Calculated properties

We ran DFT-PBEsol on LaSnAlTiO$_6$ in F$\bar{4}$3m, #216 (-2.4% uniaxial strain along [001]) and found that its conduction-band effective mass is 1.34 mₑ.
When ordered ScGa$_{0.5}$Al$_{0.5}$O$_3$ in P$\bar{6}$m2, #187 (-3% biaxial strain in the (0001) plane) is calculated with DFT-r2SCAN, the conduction-band effective mass is 0.62 mₑ.
We ran DFT-r2SCAN on CuGaW2O8 in C2/c (-1% biaxial strain in the (100) plane) and found that its conduction-band effective mass is 1.78 mₑ.
We ran DFT-PBE on CaMnO$_2$ in C2/m, #12 (-2.4% biaxial strain in the (001) plane, other dimensions held) (remark: doubtful) and found that its conduction-band effective mass is 1.06 mₑ.
We ran DFT (LDA) on half-Heusler ZrCoAs (remark: doubtful) and found that its conduction-band effective mass is 2.27 mₑ.
We ran DFT (LDA) on Nb2O5 in Pmm2 (+0.5% biaxial strain in the (010) plane) and found that its conduction-band effective mass is 0.55 mₑ. Measurements on unstrained Nb2O5 (phase not stated) find an electron mass of 3 m_e (density-of-states).
We ran DFT-PBE on Pb$_2$BiNbO$_6$ in Pmm2, #25 and found that its conduction-band effective mass is 0.56 mₑ.
When Ga$_3$ScO$_6$ in R3, #146 is calculated with PW91, the conduction-band effective mass is 0.31 mₑ.
We ran DFT-PBEsol on Y6GaAlN8 in C2/m (remark: doubtful) and found that its conduction-band effective mass is 0.26 mₑ.
We ran DFT-PBE on ordered In$_{0.5}$Al$_{0.5}$N in P3m1, #156 (on the lattice of GaAlN2) and found that its conduction-band effective mass is 0.22 mₑ.
We ran DFT-PBEsol on cubic PbHfO$_3$ and found that its conduction-band effective mass is 0.26 mₑ.
When ordered Ba$_{0.5}$Ca$_{0.5}$TiO$_3$ in P4/mmm, #123 (+1.8% shear strain between [110] and [001]) is calculated with DFT-PBE, the conduction-band effective mass is 0.60 mₑ.
We ran DFT-PBE on ordered Sc$_{0.5}$Al$_{0.5}$N in R$\bar{3}$m, #166 and found that its conduction-band effective mass is 0.37 mₑ.
When InGa$_3$Al$_2$P$_6$ in P3m1, #156 is calculated with revPBE+D3(BJ), the conduction-band effective mass is 0.39 mₑ.
When NaCuS in P4/nmm (+2% biaxial strain in the (001) plane) is calculated with DFT-PBEsol, the conduction-band effective mass is 0.10 mₑ.
When ordered Sn$_{0.2}$Si$_{0.8}$C in R3m, #160 (+2.25% shear strain between [1-100] and [0001]) is calculated with DFT-PBE, the conduction-band effective mass is 0.39 mₑ.
We ran DFT-r2SCAN on AlNbO$_4$ in P$\bar{4}$m2, #115 (on the lattice of ScNbO4) (remark: doubtful) and found that its conduction-band effective mass is 0.71 mₑ.
We ran SCAN on AlAs (-1.2% uniaxial strain along [001]) and found that its conduction-band effective mass is 0.32 mₑ. When unstrained AlAs (F-43m) is measured, the electron mass is 0.71 m_e (density-of-states, X minimum).
We ran DFT-PBE on In3Al2P5 in R3m and found that its conduction-band effective mass is 0.10 mₑ.
When YGa$_3$O$_6$ in R3, #146 (-1% biaxial strain in the (0001) plane) is calculated with r2SCAN+D3(BJ)-ATM, the conduction-band effective mass is 0.31 mₑ.
When ordered W$_{0.5}$Mo$_{0.5}$SSe in P$\bar{6}$m2, #187 is calculated with r2SCAN+D3(BJ)-ATM, the conduction-band effective mass is 0.41 mₑ.
We ran GLLB-SC on MgPbF$_4$ in Pmn2$_1$, #31 (remark: doubtful) and found that its conduction-band effective mass is 1.48 mₑ.
We ran DFT-PBEsol on Cd2Bi2S4IBr in Cm (+3.6% biaxial strain in the (001) plane, other dimensions held) and found that its conduction-band effective mass is 0.31 mₑ.
We ran SCAN on BeCd$_2$HgS$_4$ in Pm, #6 and found that its conduction-band effective mass is 0.17 mₑ.